Simulation summary

bare α-Al2O3(0001), I atom (bonded to Ti) of intact adsorbed TiI4, coverage 0.73 per nm² | r2SCAN+rVV10 (remark: partly dissociated, with a bond stretched by over 18%; at best metastable, as a reacted form is lower) | bond length I-Ti: 2.73 Å | height above the adsorbate-free surface's top heavy atom: 2.8 Å
clean (-111)-oriented monoclinic HfO2 surface, I atom (in I3Ti; bonded to Ti) of reacted TiI4 (split into I3Ti (on Hf and O) and I (on Hf)), coverage 0.76 per nm² | r2SCAN+rVV10 (remark: other products may be lower) | bond length I-Ti: 2.64 Å | height above the adsorbate-free surface's top heavy atom: 3.8 Å